First-principles data

- AlZnRh (I4mm): GGA-PBEsol average volume per atom 13.5 Å³ per atom
- Ca₂LiGe₃ (Fmmm): GGA-PBEsol calculated electronic band gap 0.00 eV
- GaBeAsTe (R3m): HSE calculated Eg (direct) 1.73 eV, calculated band gap with SOC 1.53 eV
- MgRb₂O₂ (I4̄2d): HSE magnetic moment 0.00 μ_B/atom
- 1T-ZrTe₂ (P3̄m1): r2SCAN+D4 energy per unit area required to peel a layer from the bulk 16.1 meV/Å², exfoliation energy without dispersion correction 6 meV/Å²
- BaSc2Os (P4/nmm): r²SCAN formation energy per atom -0.23 eV per atom
- C₁₇H₂₃ (P3̄): r2SCAN+rVV10 formation energy per atom -0.16 eV per atom
- PtTe₆ (R3̄): r2SCAN+rVV10 calculated electronic band gap 0.00 eV
- GaMgSiN₃ (P2₁): HSE formation energy per atom -1.01 eV per atom
- Fe₂YO₅ (P2₁/c): r2SCAN+U magnetic moment 0.00 μ_B/atom
- (N2O)(SO2F2)3 (P1), (11-4) surface: r2SCAN+rVV10 surface formation energy 0.12 J/m²
- ZnBa₄O(110) surface (P4/nmm): PET-MAD, on structures that it relaxed and DFT didn't (remark: on (110), with the saddle 0.04 eV below the gas) MLIP activation barrier Ea for NH₃ dissociation from the gas phase at MLIP-optimized geometries 0.00 eV